Simulation summary

N on O's site with added H near the interface of amorphous HfO2 on amorphous In2O3, 0.6 Å into the amorphous In2O3 from interface 1 | HSE06 (remark: one site in one model; a metastable level; the glass itself may hold the carrier; the passivant doesn't stay bonded at the defect; includes a wider rearrangement of the stack; an unsure charge correction; its depth differs with its charge; this method missed its lab check) | transition level above valence band of amorphous In2O3 (+5/+4) 2.04 eV | transition level above valence band of amorphous In2O3 (+4/+3) 1.97 eV
Al1 C1 Ta2 (P6₃/mmc, no. 194), Ag_{Al} defect | optB86b-vdW on r2SCAN geometries (remark: not checked against measurements) | solution energy (against bulk Ag and bulk Al) 1.12 eV
Ir(CH₂CHCH₂)₃ on O-precovered Ir(211) (7.7 O/nm²), periodic surface cell of 1.82 square nanometres | RPBE//rev-vdW-DF2 (remark: the same calculation in rev-vdW-DF2 missed its lab check on clean surfaces; it binds differently on the clean surface) | change in adsorption energy from the clean surface (positive if weaker) 2.76 eV
amorphous 4:1:1 indium-gallium-zinc oxide, O atom (bonded to 2 In and 1 Ga; 3.76 Å from the defect) at interstitial H (charge +1; as a hydroxyl; nearest metals Ga at 2.7 Å, In at 2.7 Å, In at 2.8 Å, In at 2.9 Å and In at 3.0 Å) | r2SCAN (remark: not checked against measurements; a learned potential made the glass; includes a lasting rearrangement of the glass; without the cell's charged background, about 0.2 eV higher per unit of positive charge; with the core hole its sign may differ) | initial-state O 1s binding-energy shift (relative to its element's mean in the defect-free film) -0.41 eV | initial-state O 1s binding-energy shift (relative to the same atom without the defect) -0.18 eV
HfF4(-111), reaction Hf(hfac)3* + F* → Hf vacancy + HfF(hfac)3(g) at a top Hf atom (originally bonded to 6 F), 1.78 nm² cell | rev-vdW-DF2//r2SCAN+rVV10 (remark: not checked against measurements; a state may be metastable) | desorption energy of the etch product 1.97 eV
C diffusion along the Σ19 (331)[1-10] symmetric tilt grain boundary in fcc Cu | PBEsol (remark: the same calculation in r2SCAN missed its lab check) | segregation energy from its most stable site in bulk Cu (negative if bound) -0.98 eV
surface reaction WCl₆_ad → WCl₅_ad + Cl_ad on Si-terminated WSi₂(112) (tetragonal phase) in the presence of 18.5 coadsorbed W per nm², periodic surface cell of 1.24 square nanometres | harmonic transition-state theory on optB88-vdW//rev-vdW-DF2 (remark: the same calculation in rev-vdW-DF2 missed its lab check on clean surfaces' barriers; an adsorbed state may be short-lived; it may split as it lands; the layer is metastable; only an estimate, as no saddle converged) | log10 of the forward rate constant in s⁻¹ (200 °C) 12.1 | log10 of the forward rate constant in s⁻¹ (300 °C) 12.1 | log10 of the forward rate constant in s⁻¹ (400 °C) 12.1 | log10 of the backward rate constant in s⁻¹ (300 °C, per site at unit coverages) -26.7
the reaction SiH2N(C(CH3)(NCH3))(CH3)* → Me-amd* + SiH2* on Ni/Si-terminated NiSi(010) (axes b < a < c), Me-amd: N,N'-dimethylacetamidinate | RPBE//rev-vdW-DF2 | activation barrier from the adsorbed reactant 0.38 eV